Simulation summary

When P on N's site next to interstitial F in wurtzite GaN [P63mc] (net spin 1 μB at charge +2 and 0 μB at charge +1, in a metastable form at charge +1) is calculated with HISS (remark: it has rearranged away from the named sites; one charge is never the lowest (negative U)), the mass-weighted displacement ΔQ between the charge states (+2/+1) is 2.74 amu^½ Å and the largest displacement of an atom between the charge states (+2/+1) is 0.34 Å. When an Al atom (bonded to C and 2 Cl) of gaseous dichloro(methyl)aluminium (AlMeCl2) (gas phase, single molecule) is calculated with all-electron r²SCAN ΔSCF on r²SCAN+rVV10 geometries (remark: its lab check passed, but lacked some of these elements), the core-level Al 2p3/2 binding-energy shift (relative to Al bonded to 3 Cl in gaseous AlCl3) is -1.07 eV. We ran HSE06 on a Ru substitutional on Al (Ru_Al) in wurtzite AlN [P6_3mc] (charge -2, spin 3/2, about C3v symmetry, nucleus: Al with 4 N at 1.82 to 1.93 Å, 2.91 Å from the atom with the most spin, mean of 3 alike) (remark: the isotropic part lacks core polarization) and found that its principal ²⁷Al hyperfine value (smallest in size) is 2.06 MHz, its principal ²⁷Al hyperfine value (middle in size) is 2.53 MHz and its principal ²⁷Al hyperfine value (largest in size) is 4.27 MHz. When a single adatom of W on the Rh(111) substrate capped with one pseudomorphic Ir layer is calculated with transition-state theory on PBEsol (remark: not checked against measurements; the added element's arrangement is assumed), the rate per path of hopping in the easiest direction (25 °C) is 220 s⁻¹, the rate per path of hopping in the easiest direction (100 °C) is 24000 s⁻¹, the rate per path of hopping in the easiest direction (250 °C) is 5.1e+06 s⁻¹ and the rate per path of hopping in the easiest direction (400 °C) is 9.8e+07 s⁻¹. When a Ba substitutional on Hf (Ba_Hf) in monoclinic HfO2 [P2_1/c] (charge -1, spin 1/2, about C1 symmetry, nucleus: Hf with 7 O at 2.02 to 2.32 Å, 2.12 Å from the atom with the most spin) is calculated with r²SCAN on HSE06 geometries (remark: this charge is never the stable one), the net spin on the atom (in its Voronoi cell) is 0.002 electrons. We ran r2SCAN on an Al3Ni(001) slab [Pnma] (cementite-type structure, axes c < a < b, 19.0 Å slab, relaxed in the 1×1 cell, cut between atomic planes 1.10 Å apart, with Al outermost on both sides, for the Ni atom 0.34 Å below the outermost atom) and found that its outward displacement from the bulk site is -0.22 Å, its lateral displacement from the bulk site is 0.06 Å, its Bader charge is -3.22 e and its shortest Ni-Al distance is 2.302 Å. We ran r2SCAN on a Zn atom (bonded to 4 O; to 5 O without the defect; 2.30 Å from the defect) at an O vacancy holding one H (charge +1; as H on metal; the missing O was bonded to 1 Ga and 2 Zn; nearest metals Zn at 2.0 Å, Ga at 2.1 Å, Zn at 2.3 Å, Ga at 2.9 Å and Ga at 3.2 Å) in amorphous Ga-Zn oxide (Ga:Zn = 1:1) (remark: such values missed their lab check; a learned potential made the glass) and found that its quadrupole coupling C_Q of ⁶⁷Zn is 14.6 MHz and its field-gradient asymmetry η is 0.87. When a C atom (bonded to 3 H and Ga, and to Co of the surface) of intact adsorbed GaMe3 on bare Co(0001) (coverage 1.19 per nm²) is calculated with r²SCAN on r²SCAN+rVV10 geometries (remark: at best metastable, as a reacted form is lower), the Bader charge of C (ground state) is -0.49 e, the Bader charge of C (with the core hole, counting its charge) is -1.24 e and the adsorbate's gain of Bader electrons with the core hole (which overstates the charge transfer) is 0.55. We ran HSE06 ΔSCF on r²SCAN+rVV10 geometries on a surface C atom (bonded to 3 H, and to S of the adsorbate; 1.8 Å below the adsorbate-free surface's top heavy atom) beside reacted SOCl2 (turned into CH3Cl2OS (with CH3 from the slab, on Si)) on SiO2(101) (α-cristobalite, OSiMe3: 2.4 nm⁻², OH: 2.4 nm⁻²) (coverage = 0.61/nm2) (remark: its lab check passed, but had no case like this; one of several forms of this termination; other products may be lower) and found that its core-level C 1s binding energy (from the vacuum level of the adsorbate-free surface, calibrated to one measured line) is 290.25 eV. We ran r2SCAN on a Li substitutional on In (Li_In) in ordered In0.5Al0.5P [P-4m2] (remark: this charge state isn't settled) and found that its Bader charge of the Li atom (defect charge +4) is 0.87 e and its Bader charge of the Li atom (defect charge -2) is 0.86 e. When the reaction SiH4* + F* → SiH3* + HF* on Si-terminated PtSi(011) (axes b < a < c) precovered with 5.1 F per nm² (1.58 nm² of surface per periodic cell) is calculated with RPBE//rev-vdW-DF2 (remark: not checked against measurements; it may split as it lands; the surface itself rearranges), the reaction energy (each species adsorbed separately) is 0.45 eV. When an N atom (in C12H31MoN4; bonded to 2 C and Mo; accepting an H bond from O) of reacted Mo(NtBu)2(NMe2)2 (turned into C12H31MoN4 (with H from the slab, on O)) on amorphous Al2O3 surface at a coverage of 7.2 OH per nm² (coverage = 0.45/nm2) is calculated with PBEsol ΔSCF on r²SCAN+rVV10 geometries (remark: not checked against measurements; one small patch, and a learned potential made the glass; the surface is metastable, as it has a lower form; other products may be lower), the core-level N 1s binding-energy shift (relative to N bonded to 2 C and Mo in gaseous Mo(NtBu)2(NMe2)2) is 0.29 eV. We ran LAK on r²SCAN geometries on an O atom (bonded to 1 In, 1 Ga and 1 Zn at 1.81 to 2.20 Å) in amorphous mixed oxide of indium, gallium and zinc in the atomic proportions 1:1:4 (defect-free quenched configuration #5) (remark: such values missed their lab check; a learned potential made the glass) and found that its quadrupole coupling C_Q of ¹⁷O is 3.83 MHz. When a Si atom (bonded to 4 O at 1.60 to 1.63 Å; bonded to the added O; 3.1 Å into the amorphous SiO2 from the interface) at a Si dangling bond (backed by three O) with added OH (charge 0; 2.6 Å into the amorphous SiO2 from the interface) in a stack of (001)Si/SiO2 structure is calculated with HSE06 ΔSCF (remark: atoms' shifts narrowly missed their lab check; one small model of the interface; the frozen core made Si's shifts 12% too large in test molecules), the core-level Si 2p binding-energy shift (relative to the same atom without the defect) is 0.53 eV. When the cleavage of the Si-N bond in Si(NHSiH3)(OH)2-NHSiH3 (Si3N4 cluster model) by aqueous F⁻ in the presence of NH4⁺ (extra explicit H2O: 3, etchant: 1 mol/L, preassociated, mechanism: associative) is calculated with r²SCAN-D4/SMD//B3LYP-D4 (remark: this method missed its lab check; the change with temperature is unreliable; ωB97M-V's Si-N barriers are far below those from measured etch rates), the log10 of the Eyring rate per bond in s⁻¹ (80 °C, 1 mol/L of preassociated etchant) is 5.1. We ran r2SCAN on CdSe:Cl (wurtzite, P63mc) with Cl_Se on 6.25% of the Se sublattice, 1.1×10²¹ cm⁻³ (neutral dopants in a periodic supercell, lattice constants fixed at the undoped r2SCAN+rVV10 values, without SOC) (remark: not checked against measurements) and found that its band velocity relative to the undoped band's (corrected for the array's band folding, at the Fermi surface) is 0.98, its spectral weight kept by the unfolded band (at the Fermi surface) is 89 %, its share of the band on Cl (at the Fermi surface) is 5.0 % and its share of the band on the replaced atom before doping (at the Fermi surface) is 3.4 %. We ran r2SCAN on a Ga atom (neighbours O at 1.82, 1.87 and 1.91 Å; nearest metal Ga at 2.85 Å; 2.47 Å from the defect) with the most spin in its sphere at an O vacancy holding one H (charge 0; as H on metal; the missing O was bonded to 3 Ga; nearest metals Ga at 1.9 Å, Ga at 1.9 Å, Ga at 2.5 Å, Ga at 3.3 Å and Ga at 3.5 Å) in amorphous In-Ga mixed oxide with a molar In-to-Ga ratio of 1:5 (remark: a learned potential made the glass; this form is never the stable one in HSE06) and found that its net s spin on the atom (in its PAW sphere) is 0.121 electrons, its net p spin on the atom (in its PAW sphere) is 0.114 electrons and its net d spin on the atom (in its PAW sphere) is 0.014 electrons. We ran harmonic transition-state theory on RPBE//rev-vdW-DF2 on bond scission in SiH2CH3* to give CH3* and SiH2* on NiSi(010) with a mixed Ni–Si termination (axis convention b < a < c) and found that its log10 of the backward rate constant in s⁻¹ (300 °C, per site at unit coverages) is 1.4. When the gas-phase ion-pair formation e⁻ + Hf(OMe)3(OSiMe3) → Hf(OMe)3⁺ + OSiMe3⁻ + e⁻ is calculated with r²SCAN-D4//ωB97X-D3(BJ) (remark: not checked against measurements), the thermochemical threshold energy at 0 K is 8.96 eV. We ran LAK on r²SCAN geometries on an O atom (bonded to 2 Ga and 1 Zn; 1.76 Å from the defect) at interstitial H (charge +1; as a hydroxyl; nearest metals Zn at 2.4 Å, Zn at 2.6 Å, Ga at 2.6 Å, In at 2.8 Å and Ga at 2.8 Å) in amorphous mixed oxide of indium, gallium and zinc in the atomic proportions 1:1:2 (remark: such values missed their lab check; a learned potential made the glass) and found that its quadrupole coupling C_Q of ¹⁷O is 3.68 MHz. When the reaction HCl(g) → HCl(surface, split or whole) on hydroxylated tetragonal SrTiO3(001) (SrO termination, reconstructed) with Sr-Sr bridging OH and lattice OH, after adsorbing 0.8 HCl per nm² (simulation cell with a 1.21 nm² cross-section parallel to the surface) is calculated with HSE06//r²SCAN+rVV10 (remark: not checked against measurements; a rebuilt layer, which a real surface needn't reach), the mean reaction energy (from zero up to this coverage) is -1.88 eV. We ran rev-vdW-DF2 on the reaction NiCp(NO)* → Ni(cyclo[CCHCHCHCH])(NO)* + H* on Si-terminated NiSi2(111) precovered with 7.8 H per nm² (1.15 nm² of surface per periodic cell) (remark: this method missed its lab check on clean surfaces' barriers; the surface itself rearranges; the layer rearranges into a higher form than its reference, and a lower one may exist) and found that its energy of the transition state relative to the gas-phase reactant is 0.96 eV. We ran ωB97M-V//ωB97X-D3(BJ) on the gas-phase oxidative addition of PH3 to RhCl(CO) to form RhH(PH2)Cl(CO) (remark: this method missed its lab check on activation energies) and found that its activation enthalpy at 298 K (from separated reactants, triplet path) is 14.7 kJ/mol. When N2 adsorbed on monolayer WS2 (freestanding) (molecular adsorbate, areal density 0.72 nm⁻²) is calculated with rev-vdW-DF2//r²SCAN+rVV10 (remark: not checked against measurements), the adsorption energy (negative if bound) is -0.09 eV.